DFT results

With PBEsol, we obtain for the band of the O-H stretch of weakly hydrogen-bonded OH bonded to Si (the lower in wavenumber of 2 such; one mode per cell) at the reacting site after the step O-SiMe3* + MoO2Cl2 → O-MoO2Cl* + SiMe3Cl (earlier: SiMe3(NMe2) binds at O-H and loses NMe2 as HNMe2) on α-cristobalite SiO2(101) with a single-silanol density of 4.9 nm⁻² (slab model with a cell area of 1.6 nm²) (remark: such values missed their lab check in r2SCAN+rVV10; the product may have lower forms) a ν̃_harm of 3618 cm-1.
With PBEsol, we obtain for the band of the C-C stretch of CH3 bonded to C (mixed with the N-C stretch of CH2 bonded to C and N; Si-N stretch of N bonded to two C and Si; the lower in wavenumber of 2 such; one mode per cell) at the reacting site after the step Si-H* + Hf(NEtMe)4 → Si-NEtMe* + HfH(NEtMe)3 on H-terminated Si(100)-(2×1) (one H per dimer atom) (slab model with a cell area of 1.2 nm²) (remark: the product may have lower forms) a ν̃_harm of 901 cm-1.
With PBEsol, we obtain for the band of the bend of OH bonded to two Al and Hf (the lower in wavenumber of 2 such; one mode per cell) at the reacting site after the step O-H* + O-Hf(OH)3* → (O)2Hf(OH)2* + H2O (earlier: HfCl4 binds at O-H and loses Cl as HCl, then H2O replaces the grafted group's Cl with OH, releasing HCl (three times)) on hydroxylated α-Al2O3(0001) with a bridging OH density of 15.3 nm⁻² (slab model with a cell area of 1.4 nm²) (remark: such values missed their lab check in r2SCAN+rVV10; the product may have lower forms) a ν̃_harm of 849 cm-1.
Calculations on the band of the rock of CH3 bonded to N (mixed with the antisymmetric N-C stretch of CH3 bonded to N; the 3rd highest in wavenumber of 3 such; 2 modes per cell) at the reacting site before the step NMe2* → MeN=CH2* + H* (earlier: NMe2 is adsorbed alone) on adsorbate-free Ru(0001) (slab model with a cell area of 1.0 nm²) with PBEsol (remark: such values missed their lab check in r2SCAN+rVV10) yield an intensity-weighted harmonic frequency ΣI_iω_i/ΣI_i of 1013 cm-1.